First-principles data

We ran G0W0 from r2SCAN, before the exciton on Ta3HoO9 [P21/m] (remark: 4f levels left out) and found that its theoretical Eg (G0W0, no excitonic correction) is 5.28 eV.